DFT results

formula & space group & system & theory & remark & result \\
\hline
alpha-quartz SiO2 & P3221 & +3% uniaxial strain along [0001], other dimensions held & non-SCC DFTB (tight binding) & - & energy relative to the unstrained cell 2.306 meV/atom; uniaxial stress, positive in tension 1.997 GPa \\
layered hexagonal aluminium nitride & - & uniaxial strain ε = +1.2% along [0001] & MACE-MPA-0+D3(BJ) (machine-learned potential) & - & energy relative to the unstrained cell 0.971 meV/atom; uniaxial stress, positive in tension 2.639 GPa \\
Zr$_{3}$Si$_{3}$N$_{8}$ & R3 & uniaxial strain ε = +1.6% along [0001] & GGA-PBE & - & energy relative to the unstrained cell 2.773 meV/atom; uniaxial stress, positive in tension 4.710 GPa \\
In$_{2}$Al$_{2}$N$_{3}$As & Cm & uniaxial strain ε = +1.2% along [010] & PET-OMAD-S (machine-learned potential) & - & energy relative to the unstrained cell 0.627 meV/atom; uniaxial stress, positive in tension 0.985 GPa \\
Ta$_{5}$NbC$_{6}$ & Pmmm & biaxial ε$_{∥}$ = +1.5%, (001) plane & CHGNet 0.3.0 (machine-learned potential) & - & energy relative to the unstrained cell 3.980 meV/atom; mean in-plane stress, positive in tension 3.822 GPa \\
nickel monosulfide & Fm$\bar{3}$m & (001) in-plane biaxial strain of +1%, no out-of-plane cell relaxation & CHGNet 0.3.0 (machine-learned potential) & - & energy relative to the unstrained cell 4.799 meV/atom; mean in-plane stress, positive in tension 4.354 GPa \\
MoSeTe & - & freestanding sheet, in-plane strain: +1%, biaxial & Stillinger-Weber (force field) & - & energy relative to the unstrained cell 2.447 meV/atom; mean in-plane stress, positive in tension 1.123 N/m \\
TaNbCN & P3m1 & uniaxial strain ε = +2.4% along [0001] & PET-OMat-S (machine-learned potential) & - & energy relative to the unstrained cell 12.18 meV/atom; uniaxial stress, positive in tension 13.97 GPa \\
Ba2SrTi3O9 & P3m1 & +1% uniaxial strain along [1-100] & rigid-ion Morse (force field) & doubtful & energy relative to the unstrained cell 0.911 meV/atom; uniaxial stress, positive in tension 2.313 GPa \\
LaPbAlTiO$_{6}$ & F$\bar{4}$3m & uniaxial strain ε = +1% along [001] & MACE-MPA-0+D3(BJ) (machine-learned potential) & - & energy relative to the unstrained cell 0.813 meV/atom; uniaxial stress, positive in tension 2.225 GPa \\
ordered Si$_{0.5}$Ge$_{0.3}$Sn$_{0.2}$ & R3m & uniaxial strain ε = +2.4% along [0001] & DFT-LDA & - & energy relative to the unstrained cell 5.977 meV/atom; uniaxial stress, positive in tension 3.443 GPa \\
Mg$_{2}$ZrO$_{4}$ & Imma & uniaxial strain ε = +2% along [010] & MACE-MPA-0 (machine-learned potential) & - & energy relative to the unstrained cell 3.260 meV/atom; uniaxial stress, positive in tension 4.239 GPa \\
NiAs-type IrSn & P63/mmc & +1.5% uniaxial strain along [1-100] & PET-OMat-S (machine-learned potential) & - & energy relative to the unstrained cell 1.295 meV/atom; uniaxial stress, positive in tension 1.354 GPa \\
SrPtSb & P$\bar{6}$m2 & biaxial ε$_{∥}$ = +1.5%, (0001) plane & GGA-PBE & doubtful & energy relative to the unstrained cell 5.750 meV/atom \\
Cd$_{3}$S$_{2}$Se & P3m1 & biaxial ε$_{∥}$ = -3%, (0001) plane & PET-MAD-S 1.6+D3(BJ) (machine-learned potential) & - & energy relative to the unstrained cell 13.21 meV/atom; mean in-plane stress, positive in tension -2.746 GPa \\
zinc-blende carborundum & - & uniaxial strain ε = +1.2% along [110] & GGA-PBEsol & - & energy relative to the unstrained cell 2.042 meV/atom; uniaxial stress, positive in tension 5.270 GPa \\
SnSiO4 & P2 & +1.6% biaxial strain in the (010) plane & rigid-ion Morse (force field) & - & energy relative to the unstrained cell 2.182 meV/atom; mean in-plane stress, positive in tension 1.406 GPa \\
AlW$_{2}$Mo$_{3}$ & Pm & biaxial ε$_{∥}$ = -1%, (100) plane & EAM (force field) & - & energy relative to the unstrained cell 3.950 meV/atom; mean in-plane stress, positive in tension -3.898 GPa \\
ZrRuGe$_{2}$Si$_{2}$ & C2 & uniaxial strain ε = -1% along [010] & MACE-MPA-0 (machine-learned potential) & - & energy relative to the unstrained cell 0.614 meV/atom; uniaxial stress, positive in tension -1.269 GPa \\
Cu2NiSn & Cmcm & +1% biaxial strain in the (001) plane & PET-OMat-S (machine-learned potential) & - & energy relative to the unstrained cell 1.386 meV/atom; mean in-plane stress, positive in tension 1.556 GPa \\
ZrSi$_{2}$N$_{4}$ & Pm & uniaxial strain ε = +2% along [100] & PET-OMAD-S (machine-learned potential) & - & energy relative to the unstrained cell 1.711 meV/atom; uniaxial stress, positive in tension 2.143 GPa \\
Sr$_{3}$Hf$_{3}$Al$_{16}$ & C2/m & (001) in-plane biaxial strain of -3%, no out-of-plane cell relaxation & GGA-PBE & doubtful & energy relative to the unstrained cell 24.35 meV/atom \\
CuPt-ordered In$_{0.5}$Ga$_{0.5}$As & - & (0001) in-plane biaxial strain of +4.5%, no out-of-plane cell relaxation & r2SCAN+D3(BJ) & - & energy relative to the unstrained cell 45.13 meV/atom; mean in-plane stress, positive in tension 5.771 GPa \\
Ba3ZrTi2O9 & P4mm & +2.25% biaxial strain in the (001) plane & rigid-ion Morse (force field) & doubtful & energy relative to the unstrained cell 11.72 meV/atom; mean in-plane stress, positive in tension 5.901 GPa \\
hexagonal barium titanium oxide & P6$_{3}$/mmc & uniaxial strain ε = +1% along [1$\bar{1}$00] & rigid-ion Morse (force field) & - & energy relative to the unstrained cell 0.802 meV/atom; uniaxial stress, positive in tension 1.911 GPa \\
WZ gallium(III) arsenide & - & (10$\bar{1}$0) in-plane biaxial strain of +2%, no out-of-plane cell relaxation & MACE-MPA-0 (machine-learned potential) & - & energy relative to the unstrained cell 8.489 meV/atom; mean in-plane stress, positive in tension 2.686 GPa \\
MnCoNi6 & P4/mmm & +2% uniaxial strain along [001], other dimensions held & MEAM (force field) & - & energy relative to the unstrained cell 3.429 meV/atom; uniaxial stress, positive in tension 4.849 GPa \\
KIn$_{2}$CP & P4mm & biaxial ε$_{∥}$ = -0.75%, (110) plane & MACE-MPA-0 (machine-learned potential) & - & energy relative to the unstrained cell 0.577 meV/atom; mean in-plane stress, positive in tension -0.444 GPa \\
In3As2Sb & P3m1 & +1.5% uniaxial strain along [11-20] & PET-OMat-S (machine-learned potential) & - & energy relative to the unstrained cell 1.073 meV/atom; uniaxial stress, positive in tension 0.769 GPa \\
InScO$_{3}$ & R32 & [1$\bar{1}$00], [0001] shear strain component = +1.5% & GGA-PBEsol & - & energy relative to the unstrained cell 0.594 meV/atom; shear stress 1.037 GPa \\
FeNiO$_{3}$ & R$\bar{3}$ & biaxial ε$_{∥}$ = -1%, (10$\bar{1}$0) plane & PET-OMat-S (machine-learned potential) & - & energy relative to the unstrained cell 1.445 meV/atom; mean in-plane stress, positive in tension -2.333 GPa \\
W2MoO9 & Cmmm & -1.5% uniaxial strain along [010] & GGA-PBE & - & energy relative to the unstrained cell 3.911 meV/atom; uniaxial stress, positive in tension -5.162 GPa \\